| compound | space group | system | theory | remark | result |
|---|---|---|---|---|---|
| low quartz (SiO2) | - | H_i-Vac_Si pair, charge 0, spin 1/2, about C1 symmetry, nucleus: Si with 4 O at 1.60 to 1.62 Å, 3.6 Å from the atom with the most spin | r2SCAN on HSE06 geometries | - | N↑ − N↓ in the atom's Voronoi cell 0.000 electrons |
| unsupported 8-cation-layer (110) slab cleaved from ferroelectric o-Hf0.5Zr0.5O2 (Pca21) | - | polar axis c, Hf and Zr in alternate planes, with 3 × (O replaced by NH) on each face per 37 Å² cell | r2SCAN+rVV10 | not checked against measurements | layer-averaged bond length for cation layer 1 (layer 1 outermost, both faces averaged) 2.093 Å; layer-averaged bond length for cation layer 2 (layer 1 outermost, both faces averaged) 2.133 Å; layer-averaged bond length for cation layer 3 (layer 1 outermost, both faces averaged) 2.149 Å; layer-averaged bond length for cation layer 4 (layer 1 outermost, both faces averaged) 2.130 Å |
| gaseous SrCl2 | - | name: strontium dichloride | ωB97M-V without VV10//ωB97X-D3(BJ) | - | permanent electric dipole moment 4.27 D |
| pseudomorphic molybdenum on the bare (0001) surface of θ-phase TaN terminated by tantalum | - | - | RPBE | the same calculation in r2SCAN+rVV10 missed its lab check on wetting | energy per atom to add ML 1, referenced to strain-free bulk metal (negative if wetting) 0.18 eV; energy change per atom on transferring metal from its unstrained bulk to monolayer 2 0.14 eV; energy change per atom on transferring metal from its unstrained bulk to monolayer 3 0.30 eV; change in surface energy on adding the first monolayer, relative to the bulk metal 0.40 J m-2; binding energy per atom of the first monolayer relative to free atoms (positive = bound) 5.47 eV |
| NH2/NH-terminated a-Si3N4 (4.3 NH2 nm⁻², 4.3 NH nm⁻²) | - | etch step (*N)3SiF + HF(g) → (*N)2SiF2 + *NH (HF breaking the Si-N back bond), at the Si that starts bonded to F at 1.60, N at 1.73, N at 1.76 and N at 1.78 Å, whose 1.78 Å bond breaks, 1.16 nm² cell | RPBE//r2SCAN+rVV10 | not checked against measurements; its edge-sharing tetrahedra may be unusually reactive; one patch of a glass that a learned potential made; one site of one small amorphous model; the surface is metastable, as it has a lower form | E_rxn (product minus isolated reactants) -1.57 eV |
| MoI adsorbed on Mo(110) with an O precoverage of 8.0 nm⁻² | - | 1.12 nm² cell | r2SCAN+rVV10//rev-vdW-DF2 | the same calculation in rev-vdW-DF2 missed its lab check on clean surfaces; the layer rearranges into a higher form than its reference, and a lower one may exist | formation energy relative to Mo(s), HI(g) and H2(g) -0.55 eV |
| β-Ga2O3 | - | point defect Vac_O, on the O site with 3 Ga neighbours at a mean 1.87 Å, net spin 1 μB at charge +1 and 0 μB at charge 0, in a metastable form at charge +1 | DFT (r2SCAN) | one charge is never the lowest (negative U); the host also self-traps holes; such energies were too low in their lab check | vertical optical emission energy, defect to valence band, charge 0 before capture 0.07 eV; vertical photoionization energy for hole emission from charge state +1 2.42 eV |
| C vacancy near the interface of SiO2 on 4H-SiC(11-20) | - | 6.8 Å into the 4H-SiC from interface 2, at a site bonded to 4 Si | DFT (r2SCAN) | one site in one model; the same calculation in HSE06 missed its lab check | effective U for charge state +1 0.20 eV; effective U for charge state 0 1.01 eV; effective U for charge state -1 0.00 eV |
| bilayer of α-In2Se3 (fourfold side down) on α-In2Se3 (fourfold side up) midway between AcBbA BcCaB and AcBbA CaAbC stacking | - | at -1% biaxial strain, sites lettered from the bottom, anions in capitals | r2SCAN+rVV10 | not checked against measurements; a layer's own planes slip at some shifts, so it may keep its form only by symmetry | energy referenced to the AcBbA BcCaB stacking sequence 18.54 meV per unit cell; interlayer separation measured between the facing planes of atoms 3.285 Å |
| Ga-doped Si3Ge (P-4m2, 1.5×10²¹ cm⁻³, 4.17% of Si sites substituted) | - | ordered alloy, periodic array of neutral dopants, site beside 2 Si and 2 Ge, at the undoped r2SCAN lattice, site symmetry mm2, no spin-orbit coupling | TASK on r2SCAN geometries | the same calculation in HSE06 missed its lab check; another form is close in energy, and other methods may prefer it | m*_opt along c (rigid-band model of the undoped host at the same hole density) 0.344 m₀; conductivity effective mass perpendicular to c for the undoped host with rigid bands at the same hole concentration 0.343 m₀ |
| low-density non-crystalline InGaZnO4 (mass density 5.24 g/cm³) | - | mean spectrum of 32 random O atoms, defect-free, 1 eV broadening, energy scale calibrated to ZnO's measured peak | r2SCAN with half a core hole | not checked against measurements; a learned potential made the glass | σ_peak of the O K-edge absorption (single peak) 0.99 Mb |
| elementary step MoOCl4(ads) + H(ads) → MoOCl3(ads) + HCl(ads) on the Si-terminated (110) surface of Mo5Si3 | - | - | optB88-vdW//rev-vdW-DF2 | this method puts whole depositions too far uphill; a bond is so stretched that an adsorbate may be little more than its pieces | energy of reaction with all species adsorbed separately 0.69 eV |
| C1 (CaF2-type) CoSi2 with Ru substituted on Si sites at the Σ11 (113)[1-10] symmetric tilt grain boundary | - | one solute atom per 0.94 nm² | DFT (PBEsol) | not checked against measurements; the solute relaxes over 1 Å off that site | min E_seg vs. substitutional solute in bulk CoSi2 (E_seg < 0: segregation favored) -1.18 eV |
| Pt | Fm-3m | free-standing 2.94 nm thick (100) film, 15 atomic layers, 300 K, current along [011] | r2SCAN on rescaled PBEsol geometries | not checked against measurements | ballistic conductance per unit width at E − E_F = -0.2 eV 66.3 G₀/nm; ballistic conductance per unit width at E − E_F = -0.1 eV 65.5 G₀/nm; ballistic conductance per unit width at E − E_F = +0.1 eV 55.1 G₀/nm; ballistic conductance per unit width at E − E_F = +0.2 eV 50.0 G₀/nm |
| one Fe atom on free-standing pristine monolayer 1H-TaS2 | - | at the transition state for passing through | rev-vdW-DF2 | - | E_def(sheet) 3.14 eV |
| cubic TaH2 | #225 | r2SCAN structure | r2SCAN + Boltzmann transport with a constant relaxation time | this method missed its lab check on Hall coefficients for a constant mean free path | low-field Hall coefficient R_0 at T = 295 K -1.63 ×10⁻¹⁰ m³/C |
| Al3Sc | Pm-3m | Mn on Al's site | RPBE | not checked against measurements | defect formation energy relative to the lowest-energy Mn site at the Al-rich limit where a native defect becomes spontaneous 0.98 eV; defect formation energy relative to the lowest-energy Mn site at the Sc-rich limit where a native defect becomes spontaneous 0.00 eV; relative formation energy of Mn (most stable site = 0) at chemical potentials midway between the two limits 0.00 eV |
| the transition state of the gas-phase protolysis Al(C2H5)3 + HCl → Al(C2H5)2Cl + C2H6 | - | singlet path | ωB97X-D3(BJ) | - | length of the Al-C bond being cleaved 2.04 Å; Al-C Mayer bond order (breaking bond) 0.84; length of the H-Cl bond being cleaved 1.39 Å; H-Cl Mayer bond order (breaking bond) 0.69; r_Al–Cl (forming bond) 2.54 Å; MBO(Al···Cl) for the bond being formed 0.39 |
| the reaction Al(C2H5)(acac)* → Al(acac)* + C2H5* on Al-terminated θ-CuAl2(001) | - | acac: acetylacetonate | harmonic transition-state theory on RPBE//rev-vdW-DF2 | the surface itself rearranges | log10 of the backward rate constant in site⁻¹ s⁻¹ at 300 °C and unit coverages 10.6 |
| surface step Ti(NH)I4* + H* → Ti(NH)I3* + HI* on the N/Ti-terminated (100) face of TiN | - | - | r2SCAN+rVV10//rev-vdW-DF2 | the same calculation in rev-vdW-DF2 missed its lab check; the barrier may be too low, as DFT didn't follow the whole path | activation energy relative to the separately adsorbed reactants 1.47 eV |
| dipolar dissociation (DD) channel e⁻ + Zr(O)H2 → H⁻ + [Zr(O)H]⁺ + e⁻ (gas phase) | - | - | CCSD(T)//ωB97X-D3(BJ) | not checked against measurements; some of this molecule's thresholds have a large triples correction | thermochemical onset at 0 K 9.23 eV |
| clean silicon (001) surface with a 2×1 reconstruction | - | reaction SiHCl3(g) → SiCl3* + H* (dissociative adsorption) at neighbouring atoms of two dimers in one row (bare Si and bare Si), 2.36 nm² cell | transition-state theory on rev-vdW-DF2//r2SCAN+rVV10 | r2SCAN+rVV10 missed its lab check on barriers; the path was followed in a higher electronic state | log10 of the surface reaction rate constant in s⁻¹, starting from the adsorbed state, at 800 °C 11.4; log10 of the surface reaction rate constant in s⁻¹, starting from the adsorbed state, at 1000 °C 11.5 |
| amorphous Ga-Zn-O with Ga:Zn = 1:1 | - | O atom (bonded to 4 Zn; 3.04 Å from the defect) at an O vacancy (charge +2; the missing O was bonded to 2 Ga and 1 Zn; nearest metals Zn at 2.7 Å, Ga at 2.7 Å, Ga at 3.1 Å, Zn at 3.7 Å and Ga at 3.8 Å) | DFT (r2SCAN) | not checked against measurements; a learned potential made the glass; without the cell's charged background, about 0.2 eV higher per unit of positive charge; with the core hole its sign may differ | O 1s binding energy shift without final-state effects, relative to the O average in the defect-free film -0.19 eV; initial-state contribution to the O 1s binding energy shift, referenced to the same atom with no defect present 0.00 eV |
| Cl loss from SiH3Cl* to give SiH3* and Cl* on Si-terminated C49-TiSi2(021) (a axis shortest, b axis longest) | - | - | r2SCAN+rVV10//rev-vdW-DF2 | not checked against measurements | energy of reaction with all species adsorbed separately -1.44 eV |
| gaseous Zr(NMe2)2(OH)⁻ | - | singlet, anion of: bis(dimethylamido)(hydroxo)zirconium | B2GP-PLYP-D3(BJ)//ωB97X-D3(BJ) | - | triplet energy relative to the singlet (without ZPE) 0.69 eV |
| bare Ir(111) | - | C atom (in CO; bonded to O, and to Ir of the surface; one of 2 alike) of reacted CoCp(CO)2 (split into C5H5Co (on Ir) and 2 × CO (on Ir)), coverage 0.98 per nm² | PBEsol ΔSCF on r2SCAN+rVV10 geometries | its lab check passed, but had no case like this; other products may be lower | Fermi-referenced C 1s XPS binding energy calibrated to a single measured peak 286.20 eV |
| the aqueous cleavage of the Ge-Ge bond of GeH(GeH3)(OH)-GeH3 (a cluster model of germanium) by OH⁻ | - | 3 further explicit waters, etchant at 1 mol/L, an alternative to the lowest path found, direct path with no adduct | PBE0-D3(BJ)/SMD//B3LYP-D4 | this method missed its lab check; ωB97M-V's barriers for Ge and SiGe are far above those from measured etch rates | Gibbs free energy barrier at 25 °C (largest rise from the reactants or any preceding minimum) 76.7 kJ/mol |
| product complex of the gas-phase ligand exchange Ni(tmeda)Cl2 + AlH3 → NiH(tmeda)Cl + AlH2Cl | - | triplet; tmeda: tetramethylethylenediamine | ωB97M-V//ωB97X-D3(BJ) | not checked against measurements | 298 K enthalpy referenced to the isolated reactants -143.4 kJ/mol |
| zinc-blende BP | - | point defect Na_i | DD-RSH-CAM | a lower state may be missing; this method missed its lab check | highest stable charge state 1 e; minimum stable charge q_min 0.00 e |
| an isolated pair of neutral Pd and Lu atoms | - | lowest electronic state found, classical scattering by the repulsive part of the potential, by centre-of-mass energy | scalar-relativistic PBE0 | not checked against measurements | σ_MT(E = 100 eV) 4.79 Å²; σ_MT(E = 300 eV) 3.20 Å²; σ_MT(E = 1000 eV) 1.91 Å²; σ_MT(E = 3000 eV) 1.08 Å² |
| bare Cu(111) | - | reaction Hf(NMe2)4 → C8H23HfN4* + H* (by C-H scission; Hf(NMe2)4 = tetrakis(dimethylamido)hafnium) at a full inhibitor layer of hexafluoroacetylacetone (enol) (bound by Hhfac → C5HO2F6* + ½ H2; 2.7 per nm²), less one molecule per cell,, 1.48 nm² cell | optB88-vdW//r2SCAN+rVV10 | not checked against measurements; an unconfirmed saddle; the inhibitors move aside, over an unknown barrier | ΔE‡ relative to the separated reactants -0.85 eV; surface reaction barrier starting from the adsorbed state 0.47 eV |
| Si–O scission by 2 HF(aq) in the Si(OH)2F-OSi(OH)3 cluster representing SiO2 | - | 3 further explicit waters, etchant at 1 mol/L, its parts already together, associative path | ωB97M-V/C-PCM//B3LYP-D4 | this method missed its lab check; the change with temperature is unreliable | per-bond log10 TST rate (rate in s⁻¹) for 1 M preassociated etchant at T = 80 °C 3.5 |